DFT results

Q: What does r2SCAN+rVV10 give for one NO molecule in amorphous SiO2 (at one cell's bottleneck, in a ring of 7 Si and 7 O atoms, centred 2.22 Å from the nearest atom of the undisturbed glass, closest contact N to O 2.51 Å) (remark: a learned potential made the glass; the search can miss sites where the gas takes an electron or reacts)?
A: The length of the hop over the barrier is 4.9 Å, the largest net move of an atom of the glass in the hop over the barrier is 0.1 Å, the barrier of that single hop from its shallower side (at coarser settings) is 0.56 eV and the barrier of that single hop from its deeper side (at coarser settings) is 0.81 eV.